DFT results

Formula	Space group	System	Functional	Result
Ba5Cr2Al3Sn	P-6m2	-	DFT (PBE)	formation energy -0.02 eV/atom
GaAl3S6	R3	+0.8% isotropic strain within the (0001) plane	PET-OMat-S (machine-learned potential)	energy relative to the unstrained cell 1.343 meV/atom; mean in-plane stress, positive in tension 1.502 GPa